First-principles data

| formula | theory | a-axis lattice constant [Å] | lattice constant c [Å] | experiment |
|---|---|---|---|---|
| hexagonal perovskite Ta₄Ba₅O₁₅ | SCAN | 5.787 | 11.821 | a = 5.79, c = 11.75 Å (Ta4Ba5O15 type) |